At the r2SCAN+rVV10 with HSE06 band edges level, Re on Mo's site in W2MoSe6 in P-6m2 shows a transition level ε(+/0) measured from the VBM of 0.98 eV and a transition level ε(+/0) measured down from the CBM of 0.55 eV.

At the r²SCAN level, the cubic NpOs$_2$ (100) surface in Fd-3m, #227 (half a plane of Os termination above Np) shows a mean in-plane tensile surface stress of 1.9 N/m.